Computed values

Task: estimate the r2SCAN result for Nb3CoAl3Si2 (P-62m).
Answer: cell volume per atom 14.6 Å^3/atom

Task: estimate the r2SCAN+rVV10 result for BaPd2Sb2 (I4/mmm).
Answer: cell volume per atom 24.6 Å^3/atom

Q: What does r2SCAN give for CeRh2Ge2 (I4/mmm)?
A: The cell volume per atom is 18.2 Å^3/atom.

Q: What does r2SCAN+U give for CaYMn2O6 (Pmn21)?
A: The cell volume per atom is 10.8 Å^3/atom.

Q: What does r2SCAN give for Ga2SiS (I-42d)?
A: The cell volume per atom is 21.5 Å^3/atom.

Q: What does r2SCAN give for Pd7AgTe2 (I4/mmm)?
A: The cell volume per atom is 18.0 Å^3/atom.

Task: estimate the r2SCAN result for Pt5Ag (P4/mmm).
Answer: cell volume per atom 15.6 Å^3/atom

Task: estimate the r2SCAN+rVV10 result for SrInAlS4 (Cmcm).
Answer: cell volume per atom 25.8 Å^3/atom